Simulation summary

With r2SCAN meta-GGA, we obtain for AgGaSe2 [P42/m] (on the lattice of AuGaSe2) an average nearest-neighbor distance of 2.457 Å.
Calculations on CdRh2Zn [Fm-3m, cubic] with HSE06 hybrid DFT yield a calculated band-gap energy of 0.00 eV.